Computed values

bare TiN(100) facet, reaction WF6 → WF5* + F* (dissociative adsorption), surface cell area 1.16 nm² | RPBE//r2SCAN+rVV10 (remark: r2SCAN+rVV10 missed its lab check on barriers; its electronic state is in doubt; the path was followed in a higher electronic state) | activation energy from the adsorbed state: 0.47 eV | saddle-point energy relative to the separated reactants: -0.86 eV | Ea,rev: 1.83 eV
a-InGaZnO4, reaction In-O + NH3 → In-NH2 + H-O of one molecule with one In-O bond, at one 2.27 Å bond picked for a low product, with the attacked In bonded to 5 O, and the leaving O to 1 Ga, 2 Zn and 1 In at angles of 90°, 95° and 118° to the bond | r2SCAN+rVV10 (remark: barely checked against measurements; a learned potential made the glass; other bonds change too; probably about 0.2 eV too low, to judge by coupled cluster on molecules; the search is unsure in glasses with a metal; includes the molecule's move from another atom, where it may react more easily; the attacked bond doesn't fully break) | activation barrier ΔE‡ referenced to the molecule's most stable precursor state at the bond: 1.95 eV
α-cristobalite SiO2(101) slab with 4.9 single Si–OH groups per square nanometer of surface, reaction O-Zr(NEtMe)2(OH)* + H2O → O-Zr(NEtMe)(OH)2* + HNEtMe (co-reactant's ligand exchange; following O-H* + Zr(NEtMe)4 → O-Zr(NEtMe)3* + HNEtMe and then O-Zr(NEtMe)3* + H2O → O-Zr(NEtMe)2(OH)* + HNEtMe; the grafted Zr is bonded to one O and one OH of the surface), 1.63 nm² surface cell | rev-vdW-DF2//r2SCAN+rVV10 (remark: r2SCAN+rVV10 missed its lab check on barriers) | activation energy from the adsorbed state: 0.34 eV | relative energy of the TS (separated reactants = 0): -0.47 eV | transition-state energy relative to the adsorbed products: 0.99 eV | overall barrier for reaction and desorption, taken as the largest uphill energy difference from any earlier to any later state: 0.86 eV
Si(100)-(2×1) with one Si–NH2 and one Si–H on every dimer (same-side NH2 ordering along the row), reaction N-H* + AlCl3 → N-AlCl2* + HCl (first ligand exchange), 1.18 nm² surface cell | HSE06-D3(BJ)//r2SCAN+rVV10 with a ωB97M-V cluster correction (remark: r2SCAN+rVV10 missed its lab check on barriers; the saddle may be that of another motion) | activation energy from the adsorbed state: 0.91 eV | relative energy of the TS (separated reactants = 0): -1.24 eV | ΔE‡_rev (from an intermediate): 0.29 eV | overall barrier for reaction and desorption, taken as the largest uphill energy difference from any earlier to any later state: 1.26 eV
Ge(111), with one H on each top Ge atom, etch step (*Ge)2Ge(OH)2 + H2O(g) → (*Ge)Ge(OH)3 + *GeH (H2O breaking the Ge-Ge back bond; once the site has reacted with 1 H2O), 1.25 nm² cell | r2SCAN+rVV10 (remark: this method missed its lab check on barriers) | activation energy from the adsorbed state: 1.56 eV | relative TS energy (separated reactants = 0): 1.07 eV | Ea,rev: 0.87 eV
clean AlN(11-20) slab, reaction C3H8(g) → CH(CH3)2* + H* (dissociative adsorption; CH(CH3)2 goes to the Al atom and H to the N atom) at two bonded surface atoms (bare Al and bare N), 1.07 nm² surface cell | r2SCAN+rVV10 (remark: this method missed its lab check on barriers) | activation energy from the adsorbed state: 1.46 eV | relative energy of the TS (separated reactants = 0): 0.89 eV | Ea,rev: 1.51 eV | overall reaction barrier, taken as the largest uphill energy difference from any earlier to any later state: 1.46 eV
adsorbate-free m-HfO2(-111), etch step *HfCl + HCl(g) → *HfCl-Cl + H (on 1 O), where Cl is shared with Hf (HCl splitting its H-Cl bond; once the site has reacted with 1 HCl), surface unit cell of 1.31 nm² | ωB97M-V//r2SCAN+rVV10 (remark: not checked against measurements; a higher saddle may lie on the way; a lower path may exist; the saddle covers only a later part of the step) | Ea from the initial state of the path: 0.32 eV | transition-state energy vs. reactants at infinite separation: -0.81 eV
bixbyite-structure In2O3(111) fluorinated to 3.4 F per nm², ligand transfer F* + Al(CH3)3 → CH3* + AlF(CH3)2, which hands CH3 to a top In atom (originally bonded to 3 O and 3 F; already with 2 CH3 in place of as many F; already 2.7 Å from its original site), surface unit cell of 1.78 nm² | RPBE//r2SCAN+rVV10 (remark: r2SCAN+rVV10 missed its lab check on barriers; a higher saddle may lie on the way; the reagent may bind far more strongly at the surface's O) | activation energy from the adsorbed state: 0.26 eV